compound  space group  case  theory  result
As2 Si2 Ta1 V1  P4mm, tetragonal  -  HISS  average DOS within approximately ±0.4 eV of the Fermi level 0.151 states/eV per atom
La1 Ni1 Rh1 Sb1 Sn1  P4/nmm, tetragonal  -  r²SCAN+SOC  average DOS within approximately ±0.4 eV of the Fermi level 0.560 states/eV per atom
Ti2TaCu6  P6/mmm  Li substituting for Cu, 16.7% Li  LDA (VWN)  average DOS within approximately ±0.4 eV of the Fermi level 0.615 states/eV per atom
intermetallic SrPd₃Au₂  P6/mmm, hexagonal  point defect Au_Pd⁰, 36-atom cell  PBEsol  average DOS within approximately ±0.4 eV of the Fermi level 0.547 states/eV per atom
intermetallic TiNbWRu  Pmmm, orthorhombic  point defect Nb_Ru⁰, 32-atom cell  r²SCAN  average DOS within approximately ±0.4 eV of the Fermi level 0.662 states/eV per atom
La5InAl4  P4/mmm  Pb substituting for Al (site 2 of 2), 1 in 16  r²SCAN+SOC  average DOS within approximately ±0.4 eV of the Fermi level 0.495 states/eV per atom
Ni3In  Pm-3m  -  MS-PBEl  average DOS within approximately ±0.4 eV of the Fermi level 0.679 states/eV per atom; DOS spin polarization near EF -47.98 %; largest on-site spin moment 0.372 Bohr magnetons
PtPdTe3Se  -  sheet  vdW-DF-C09  average DOS within approximately ±0.4 eV of the Fermi level 0.513 states/eV per atom
hexagonal Fe₃Ge  -  point defect Pd_Ge, 1 in 6  LAK  average DOS within approximately ±0.4 eV of the Fermi level 0.616 states/eV per atom; DOS spin polarization near EF -48.26 %; total magnetization of the cell 48.92 Bohr magnetons; largest on-site spin moment 2.856 Bohr magnetons
intermetallic Sc₃Rh  Pnma, orthorhombic  -  PBEsol  average DOS within approximately ±0.4 eV of the Fermi level 1.047 states/eV per atom
intermetallic TaWMo₃  I4mm, tetragonal  -  HSE06  average DOS within approximately ±0.4 eV of the Fermi level 0.314 states/eV per atom
Mg3IrAu2  P4/mmm  Cd substituting for Mg (next to 4 Au, 4 Ir and 6 Mg), 1 in 12  HSE06  average DOS within approximately ±0.4 eV of the Fermi level 0.227 states/eV per atom
L12-ordered Au₃Cu  -  -  r²SCAN+SOC  average DOS within approximately ±0.4 eV of the Fermi level 0.294 states/eV per atom
ordered Ta₀.₅Nb₁.₅CN  P6̄m2, hexagonal  point defect Cᵢ⁰, 32-atom cell  rev-vdW-DF2  average DOS within approximately ±0.4 eV of the Fermi level 0.316 states/eV per atom
F1 P1 Sr1  Cmcm, orthorhombic  -  optB88-vdW  average DOS within approximately ±0.4 eV of the Fermi level 0.151 states/eV per atom
intermetallic Nb₃Mo₃PtAl  R3, rhombohedral  point defect Pt_Nb⁰, 32-atom cell  HSE06  average DOS within approximately ±0.4 eV of the Fermi level 0.751 states/eV per atom